First-principles data

a collision-limit estimate on r2SCAN-D4//PBE0-D3(BJ) gives the gas-phase reaction BMe3(NHMe2) → BMe3 + HNMe2 (remark: not checked against measurements; at the collision or kT/h limit) a log10(k∞,max/s⁻¹) at 300 °C of 13.1 and a log10(k∞,max/s⁻¹) at 400 °C of 13.1. LDA gives ZrO2:Ba (3.12 cat%) in the monoclinic P21/c phase with compensating V_O on 1.56% of sites (no applied stress, one SQS realization with cell contents Zr31BaO63) (remark: not checked against measurements) a calculated band gap E_g (counting any defect levels) of 3.62 eV. unimolecular rate theory on PBE0-D3(BJ) predicts that gaseous Mo(PhEt)2 (10 Pa in 100 Pa of N2, PhEt: ethylbenzene) (remark: the same calculation in ωB97M-V missed its lab check on main-group rates) has a log10 of the upper limit to the total single-step unimolecular decomposition rate in s⁻¹ at 100 °C of -23.5, a log10 of the upper limit to the total single-step unimolecular decomposition rate in s⁻¹ at 200 °C of -14.3, a log10 of the upper limit to the total single-step unimolecular decomposition rate in s⁻¹ at 300 °C of -8.4, a log10 of the upper limit to the total single-step unimolecular decomposition rate in s⁻¹ at 400 °C of -4.1 and a temperature where the upper bound to the summed rate of one-step unimolecular decomposition pathways equals 0.01 s⁻¹ of 465 °C. HSE06 predicts that a Mo_Ge center in cristobalite-like germanium diselenide (I-42d) has a highest stable charge q of 1 e and a lowest charge state that is stable of -2 e. r2SCAN on HSE06 geometries gives Ga on Hf's site in HfZrO4 (Pc) (polar orthorhombic phase, Hf and Zr in alternate (001) planes, charge -2, spin 1/2, about C1 symmetry, nucleus: O with 1 Ga at 1.96 Å, 1 Hf at 2.07 Å and 1 Zr at 2.09 Å, 1.96 Å from the atom with the most spin) (remark: this charge is never the stable one; in a test radical the isotropic part was over 25% off the all-electron value) an isotropic hyperfine interaction with the oxygen-17 nucleus of -88.0 MHz and an anisotropic ¹⁷O hyperfine coupling constant b (A∥ = a + 2b) of -9.14 MHz. HSE06 gives near-interfacial V_O in an amorphous HfO2/In3GaZn2O8 bilayer, both layers amorphous (layer: amorphous HfO2, distance from interface 2: 2.1 Å, bonded atoms: 4 Hf, Fermi level: VBM of a-In3GaZn2O8, reference: O2 molecules) (remark: one site in one model; a lower structure may be missing; not checked against measurements) a defect formation energy in charge state +2 of -1.85 eV. r2SCAN+rVV10//rev-vdW-DF2 gives surface-bound CH3 on (210)-oriented TiSi (silicon termination, axial lengths b < c < a) (remark: the same calculation in rev-vdW-DF2 missed its lab check) an E_ads (negative if bound) of -1.92 eV and a ΔE_f [CH4(g)/H2(g) reference] of 0.42 eV. DD-PBE0 on HSE06 geometries predicts that N_C–O_C in 4H-silicon carbide (4H polytype, charge 0, spin 1/2, on the hexagonal site of C and the quasi-cubic site of C, about Cs symmetry, nucleus: Si with 2 C at 1.87 Å and 1 Si at 2.47 Å, with the most spin) (remark: this charge is never the stable one) has a spin density integrated over the atom's Voronoi cell of 0.456 electrons. scalar-relativistic MP2 gives an isolated pair of neutral S and Cd atoms (lowest electronic state found, relative to the separate atoms) (remark: not checked against measurements) an E_int at R = 0.25 Å of 8198.8 eV, an E_int at R = 0.3 Å of 5464.7 eV, an E_int at R = 0.35 Å of 3781.9 eV, an E_int at R = 0.4 Å of 2646.1 eV, an E_int at R = 0.45 Å of 1902.0 eV and an E_int at R = 0.5 Å of 1405.2 eV. r2SCAN predicts that an O atom (bonded to 3 In and 1 Zn; 3.43 Å from the defect) at an O vacancy holding one H (charge +1; as H on metal; the missing O was bonded to 2 In and 1 Zn; nearest metals In at 2.0 Å, Zn at 2.1 Å, In at 2.1 Å, Ga at 3.5 Å and In at 3.5 Å) in amorphous mixed oxide of indium, gallium and zinc in the atomic proportions 4:2:3 (remark: such values missed their lab check; a learned potential made the glass) has a ¹⁷O C_Q of 2.31 MHz and a quadrupolar asymmetry of 0.82. r2SCAN+rVV10 gives the reaction O-MoCl4* + Si2H6 → O-MoHCl3* + SiH2(SiH3)Cl (ligand swap with a co-reactant; following O-H* + MoCl5 → O-MoCl4* + HCl; the grafted Mo is bonded to one O of the surface) on α-cristobalite SiO2(101) with 4.9 single silanols per nm² (1.63 nm² cell) a ZPE contribution to the surface reaction barrier E_a, referenced to the adsorbed reactant of 0.02 eV, a zero-point correction to E_TS, with the separated reactants as the zero of energy of 0.05 eV, a ΔZPE_ads before reaction of 0.03 eV and a ZPE(separated products) − ZPE(separated reactants) of 0.02 eV. ωB97M-V//ωB97X-D3(BJ) predicts that gaseous ZrCp(OH) (name: (cyclopentadienyl)(hydroxo)zirconium) (remark: a ground state's spin is unsure) has a Zr 4d component of the MO hosting the attached electron after geometry relaxation of the anion of 80 %, a C 2p component of the MO hosting the attached electron after geometry relaxation of the anion of 12 %, a weight of the relaxed anion's excess-electron orbital outside the span of the occupied free-atom shells of 5 % and an rms radius of the added electron's orbital at the anion equilibrium geometry of 1.9 Å. a mean-field microkinetic model on r2SCAN+rVV10//rev-vdW-DF2 (worse than guessing on published processes) predicts that thermal ALD of TaN on N-terminated ε-TaN(10-11) from TaF5, then NH3 (doses: 10 Pa for 2 s then 100 Pa for 10 s, with 5 s purges) (remark: this model missed its lab check; the model lacks some of a nitride's states, so a lack of growth may be false; no growth of TaN; that may be false, as this functional puts deposition too far uphill) has a net growth per cycle (GPC) of N at 200 °C of 0.00 atoms/nm², a net growth per cycle (GPC) of Ta at 200 °C of 0.00 atoms/nm², a net growth per cycle (GPC) of N at 300 °C of 0.00 atoms/nm², a net growth per cycle (GPC) of Ta at 300 °C of 0.00 atoms/nm², a net growth per cycle (GPC) of N at 400 °C of 0.043 atoms/nm² and a net growth per cycle (GPC) of Ta at 400 °C of 0.029 atoms/nm². rev-vdW-DF2 predicts that the reaction CH2OH* → CHOH* + H* on Al-terminated γ-TiAl(110) (remark: not checked against measurements) has a reaction energy at infinite separation of the adsorbed species of -0.15 eV. r2SCAN+rVV10//rev-vdW-DF2 gives the reaction CH3CH2CH2* → CH3CH2CH* + H* on Al/Sc-terminated Al3Sc(111) (remark: not checked against measurements) a reaction energy at infinite separation of the adsorbed species of -0.41 eV. rev-vdW-DF2 predicts that the reaction SiH3CH3* → SiH2CH3* + H* on Si-terminated CoSi2(111) has a d(Si–H) at the transition state for the bond being cleaved of 1.69 Å, a ν‡ (magnitude of the imaginary frequency, fixed slab) of 335 cm^-1, a Bader charge on the adsorbate in the transition state (net) of -0.11 e and a change in forward activation energy on including zero-point energy of -0.06 eV. LDA predicts that monolayer SnSe in the SnS structure (under -2% uniaxial strain along the armchair direction, zigzag lattice constant fixed, relaxed from a polar initial structure) (remark: not checked against measurements; it has no polar well) has an absolute VBM position (referenced to the vacuum above) of -4.109 eV and a CBM energy referenced to the top-surface vacuum level of -3.698 eV. PBE0-D3(BJ)//ωB97X-D3(BJ) gives the electron-induced loss of a singly charged oxygen cation from gas-phase AsO(OH)2 leaving neutral As(OH)2 and 2 free electrons (remark: not checked against measurements) an E_th (thermochemical, 0 K) of 17.39 eV. LDA predicts that polar orthorhombic (Pca21) HfO2 with Ce on 6.25% of the cation sites (in-plane cell vectors of the polar phase's (111) plane scaled by -1% biaxial strain, own orientation of lowest energy, one special quasi-random Hf30Ce2O64 cell) (remark: not checked against measurements) has a film energy relative to the polar orthorhombic phase (Pca2_1) film of 0.0 meV per formula unit. a collision-limit estimate on ωB97M-V//PBE0-D3(BJ) with Lindemann falloff predicts that the gas-phase reaction RhCl(PF3)2 → RhCl(PF3) + PF3 (remark: not checked against measurements; unsure, as CCSD(T) disagrees; spin-orbit coupling is treated only roughly; a ground state's spin is unsure; the products need a change of spin) has a log10 of the upper-bound rate coefficient in s⁻¹ (300 °C, 100 Pa N2 buffer gas) of 2.2. RPBE//r2SCAN+rVV10 gives the reaction AlBr2* + F* + SiBr4(g) → AlBr3* + SiFBr3(g) at a top Al atom (originally bonded to 5 F) on α-AlF3(01-12) at its fivefold site (1.92 nm² cell) (remark: not checked against measurements; a state may be metastable) a reaction energy ΔE for taking up the ligand of 0.25 eV. rev-vdW-DF2 gives an ordered monolayer of the thiol C2H6S (R-SH → RS* + ½ H2, R = ethyl) on bare Ni(111) (3.85 molecules per nm², 1 per cell) (remark: not checked against measurements; uncertain by about 0.2 μB) a coating-induced spin moment change of the ferromagnetic slab of -0.4 μB per molecule. PBEsol on rescaled r2SCAN geometries predicts that a free-standing 0.6 nm diameter [111] nanowire of AlMo3 (Pm-3n) (modeled as a periodic Al4Mo12 cell of 16 atoms) (remark: functionals differ widely on its moments; its moments gain little, and may vanish with more k-points) has a maximum atomic magnetic moment of 0.07 μB, an algebraically smallest magnetic moment on any atom (largest moment defined as positive) of 0.00 μB and a Σμ_i over all atoms in the 16-atom cell of 0.29 μB. rev-vdW-DF2 gives the reaction SiClF* → SiF* + Cl* on Si-terminated tetragonal MoSi2(112) (remark: this method missed its lab check) an activation energy (E_a) relative to the adsorbed reactant state of 0.31 eV.